Simulation summary

TaV₆ (I4/mmm) (using the TaNb₆ cell parameters) was studied in PBEsol, where its calculated bandgap equals 0.00 eV.

C₃I₃N₃ (R3̄c) (at a pressure of 1.5 GPa) was studied in LDA, where its calculated bandgap equals 1.65 eV.

A 2D sheet of Se₃Sn₄Te was studied in HSE12s, where its calculated bandgap equals 1.38 eV.

Y6Ag4AlGa (C2/m) (+2.4% biaxial strain in the (010) plane) was studied in r²SCAN, where its calculated bandgap equals 0.00 eV.

Co₂Nb₃PtSi₃ (P3m1) was studied in MS1, where its calculated bandgap equals 0.00 eV.

Within PBEsol, Ti2CoPt2Si4 (P-3m1) is found to have a calculated bandgap of 0.00 eV.

Within TPSSh, IKO₆Pt (P312) is found to have a calculated bandgap of 3.13 eV.

LaSH (P-6m2) (at 9 GPa) was studied in HSE06, where its calculated bandgap equals 2.80 eV.

Al₂Cr₅Ti (P4̄m2) was studied in PBEsol, where its calculated bandgap equals 0.00 eV.

C₃H₅NS₂ (P1̄) (at a pressure of 6 GPa) was studied in rVV10, where its calculated bandgap equals 2.23 eV.

Within rev-vdW-DF2, Mo₂S₈TiW (Imm2) (+1.6% axial strain in the [001] direction) is found to have a calculated bandgap of 0.00 eV.

Ti2ZnN (R-3m) (+1.6% uniaxial strain along [1-100]) was studied in r²SCAN, where its calculated bandgap equals 0.00 eV.

AlAs₂Ga₇Sb₆ (R3m) was studied in r²SCAN, where its calculated bandgap equals 0.00 eV.

ZrTeSe4 (C2/m) (-3% biaxial strain in the (100) plane) was studied in rev-vdW-DF2, where its calculated bandgap equals 0.34 eV.

Within PBE0-1/3, Al₄Ga₂P₃Sb₃ (P4̄m2) (P4̄m2 configuration, 44% heteroatomic pairs) is found to have a calculated bandgap of 2.26 eV.

RbNbO3 (P4mm) was studied in HSE06, where its calculated bandgap equals 3.10 eV.